Simulation summary

r²SCAN+rVV10 predicts that the reaction H2(g) + CH3* → H* + CH4(g) (exchange with a surface group; the molecule's H atom bonds to the surface group's C atom, and the rest of the molecule stays on the surface) at a surface In atom on otherwise clean InP(110) (a neighbouring P bears H, 1.47 nm² cell) has a zero-point correction to the activation barrier (from the adsorbed state) of 0.00 eV, a zero-point correction to the transition-state energy (relative to the separated reactants) of 0.06 eV, a zero-point correction to the adsorption energy before reaction of 0.06 eV and a zero-point correction to the reaction energy (from the separated reactants to the separated products) of 0.14 eV.
r²SCAN+rVV10 gives the etch step (*N)2SiF2 + H2O(g) → (*N)SiF2(OH) + *NH (H2O breaking the Si-N back bond; once the site has reacted with 1 HF; the site also has a dative bond to *NH2) on β-Si<sub>3</sub>N<sub>4</sub>(0001) slab covered with 6.0 F/nm² and 6.0 NH/nm² (1.50 nm² cell) a zero-point correction to the activation barrier (from the adsorbed state) of 0.00 eV, a zero-point correction to the transition-state energy (relative to the separated reactants) of 0.08 eV and a zero-point correction to the adsorption energy before reaction of 0.08 eV.
r²SCAN+rVV10 predicts that the ligand transfer F* + AlCl2(CH3) → Cl* + AlFCl(CH3), which hands Cl to a top Zr atom (originally bonded to 5 F and 3 O) on fluorinated m-ZrO<sub>2</sub>(-111) with 18.0 F/nm² (1.33 nm² cell) (remark: the starting site has a lower form; the surface is metastable, as it has a lower form) has a zero-point correction to the activation barrier (from the adsorbed state) of -0.01 eV, a zero-point correction to the transition-state energy (relative to the separated reactants) of 0.03 eV, a zero-point correction to the adsorption energy before reaction of 0.05 eV and a zero-point correction to the reaction energy (from the separated reactants to the separated products) of 0.00 eV.
r²SCAN+rVV10 predicts that the reaction OH* + EtOH → OEt* + H2O (surface group's replacement) on amorphous InGaZnO4 with 6.9 OH per nm² (1.16 nm² cell) (remark: one patch of a glass that a learned potential made) has a zero-point correction to the activation barrier (from the adsorbed state) of -0.08 eV, a zero-point correction to the transition-state energy (relative to the separated reactants) of 0.00 eV, a zero-point correction to the adsorption energy before reaction of 0.08 eV and a zero-point correction to the reaction energy (from the separated reactants to the separated products) of -0.08 eV.
r²SCAN+rVV10 gives the etch step *Zn + *SH + HCl(g) → *Zn-Cl + H2S(g) (HCl turning SH into H2S; once the site has reacted with 1 HCl) on zb-ZnS(110), bare (1.22 nm² cell) a zero-point correction to the activation barrier (from the adsorbed state) of -0.03 eV, a zero-point correction to the transition-state energy (relative to the separated reactants) of 0.00 eV, a zero-point correction to the adsorption energy before reaction of 0.03 eV and a zero-point correction to the reaction energy (from the separated reactants to the separated products) of -0.02 eV.
r²SCAN+rVV10 predicts that the reaction O-H* + O-Al(OMe)2* → (O)2Al(OMe)* + MeOH (later ligand exchange; following O-H* + Al(OMe)3 → O-Al(OMe)2* + MeOH; the grafted Al is bonded to one O and two OH of the surface) on hydroxylated α-Al2O3(0001), with 15.3 bridging OH per nm² (1.37 nm² cell) has a zero-point correction to the activation barrier of -0.10 eV and a zero-point correction to the reaction energy (to the separated products) of -0.05 eV.
r²SCAN+rVV10 predicts that the reaction GaCl3(g) → GaCl2* + Cl* (dissociative adsorption; GaCl2 goes to the As atom and Cl to the Ga atom) at the two atoms of one dimer (bare Ga and bare As) on clean GaAs(001)-c(4×4)α (the dimer is the middle one of its block, 1.28 nm² cell) has a zero-point correction to the activation barrier (from the adsorbed state) of -0.01 eV, a zero-point correction to the transition-state energy (relative to the separated reactants) of 0.01 eV, a zero-point correction to the adsorption energy before reaction of 0.02 eV and a zero-point correction to the reaction energy (from the separated reactants to the product) of 0.01 eV.
r²SCAN+rVV10 predicts that the etch step (*C)3Si• + PF5(g) → (*C)3SiF + PF4(g) (the dangling bond taking F from PF5) on (0001)-oriented 4H-SiC in which every outermost silicon atom carries one hydrogen atom (0.98 nm² cell) (remark: on the hexagonally stacked one of this polytype's two terraces) has a zero-point correction to the activation barrier (from the adsorbed state) of -0.06 eV, a zero-point correction to the transition-state energy (relative to the separated reactants) of -0.06 eV, a zero-point correction to the adsorption energy before reaction of 0 eV and a zero-point correction to the reaction energy (from the separated reactants to the separated products) of -0.04 eV.
r²SCAN+rVV10 gives the etch step (*Ge)SiCl3 + HCl(g) → *GeH + SiCl4(g) (HCl breaking the last Si-Ge back bond) on H-terminated Ge(111) (one H per surface Ge atom) (1.25 nm² cell) a zero-point correction to the activation barrier (from the adsorbed state) of -0.04 eV, a zero-point correction to the transition-state energy (relative to the separated reactants) of -0.03 eV, a zero-point correction to the adsorption energy before reaction of 0.02 eV and a zero-point correction to the reaction energy (from the separated reactants to the separated products) of 0.04 eV.
r²SCAN+rVV10 predicts that the reaction SiH3CH3(g) + H* → SiH2CH3* + H2(g) (exchange with a surface group; the two bonds swap partners) at a surface Sn atom next to Ge on (2×1) phase of H-covered Ge(001) (2.56 nm² cell) has a zero-point correction to the activation barrier (from the adsorbed state) of -0.03 eV, a zero-point correction to the transition-state energy (relative to the separated reactants) of 0.00 eV, a zero-point correction to the adsorption energy before reaction of 0.03 eV and a zero-point correction to the reaction energy (from the separated reactants to the separated products) of -0.09 eV.
r²SCAN+rVV10 predicts that the reaction O-SnMe(NMe2)2* + H2O → O-SnMe(NMe2)(OH)* + HNMe2 (co-reactant's ligand exchange; following O-H* + SnMe(NMe2)3 → O-SnMe(NMe2)2* + HNMe2; the grafted Sn is bonded to one O and one OH of the surface) on hydroxylated β-Ga<sub>2</sub>O<sub>3</sub>(010) surface (5.8 terminal OH nm⁻², 5.8 bridging OH nm⁻²) (1.37 nm² cell) has a zero-point correction to the activation barrier (from the adsorbed state) of -0.09 eV, a zero-point correction to the transition-state energy (relative to the separated reactants) of 0.04 eV, a zero-point correction to the adsorption energy before reaction of 0.13 eV and a zero-point correction to the reaction energy (from the separated reactants to the separated products) of 0.13 eV.
r²SCAN+rVV10 predicts that the etch step *OH + *OH → *O + H2O(g) (H2O forming from OH and a neighbouring OH; once the site has reacted with 2 HCl) on bare (111) surface of cubic bixbyite In<sub>2</sub>O<sub>3</sub> (1.78 nm² cell) (remark: the initial surface may have a lower form) has a zero-point correction to the activation barrier of -0.08 eV and a zero-point correction to the reaction energy (to the separated products) of -0.09 eV.
r²SCAN+rVV10 predicts that the reaction BH2* → BH* + H* (decomposition of an adsorbed fragment; the group's H moves to a surface Si atom that is three or more bonds from its site, and its B atom bonds to a surface Si atom that is two bonds from its site) at two neighbouring rebonded atoms at a step's foot (Si-BH2 and Si-H) on otherwise clean Si(001)-2×1 with rebonded SB steps (4.73 nm² cell) (remark: a bare dimer is flat rather than buckled in some state; its electronic state is in doubt; the steps were kept buckled, though a level form with spins is lower in some methods; the surface rearranged as it relaxed) has a zero-point correction to the activation barrier of -0.12 eV and a zero-point correction to the reaction energy of 0.01 eV.
r²SCAN+rVV10 gives the reaction O-La(C5H5)2* + H2O → O-La(C5H5)(OH)* + CpH (co-reactant's ligand exchange; following O-H* + LaCp3 → O-La(C5H5)2* + CpH; the grafted La is bonded to one O and two OH of the surface) on hydroxyl-covered (0001) face of hexagonal La<sub>2</sub>O<sub>3</sub> with an areal density of 10.0 OH nm⁻² (1.20 nm² cell) (remark: the reference surface relaxed to a lower form; the surface rearranged as it relaxed) a zero-point correction to the activation barrier (from the adsorbed state) of -0.16 eV, a zero-point correction to the transition-state energy (relative to the separated reactants) of -0.05 eV, a zero-point correction to the adsorption energy before reaction of 0.11 eV and a zero-point correction to the reaction energy (from the separated reactants to the separated products) of 0.02 eV.
r²SCAN+rVV10 predicts that the reaction O-SiH2(NHtBu)* + NH3 → O-SiH(NH2)(NHtBu)* + H2 (co-reactant's ligand exchange; following O-H* + SiH2(NHtBu)2 → O-SiH2(NHtBu)* + tBuNH2; the grafted Si is bonded to one O of the surface) on α-cristobalite SiO<sub>2</sub>(101) surface with 4.9 single silanol groups/nm² (1.63 nm² cell) has a zero-point correction to the activation barrier (from the adsorbed state) of -0.03 eV, a zero-point correction to the transition-state energy (relative to the separated reactants) of 0.07 eV, a zero-point correction to the adsorption energy before reaction of 0.10 eV and a zero-point correction to the reaction energy (from the separated reactants to the separated products) of -0.15 eV.
r²SCAN+rVV10 gives the etch step SF6(g) → F (on 2 Ta) + 4 F (each on 3 Ta) + SF (on 4 Ta) (SF6 breaking its S-F bond) on uncovered Ta(110) surface (1.23 nm² cell) a zero-point correction to the activation barrier (from the adsorbed state) of -0.07 eV, a zero-point correction to the transition-state energy (relative to the separated reactants) of -0.07 eV, a zero-point correction to the adsorption energy before reaction of 0 eV and a zero-point correction to the reaction energy (from the separated reactants to the product) of -0.20 eV.